{"compound": "Ga1 H4 K1 O14 P4", "space_group": "P-1", "method": "r²SCAN+rVV10", "ρ [g/cm3]": 2.89, "energy above the lowest-energy combination of other phases [meV per atom]": -16, "cohesion energy [eV/atom]": 4.90}
{"compound": "Cu2 Se2 Si1 Te2 Zn1", "space_group": "C2", "system": "neutral Zn vacancy, Zn-rich regime", "method": "r²SCAN+rVV10", "defect formation enthalpy ΔHf [eV]": 1.2}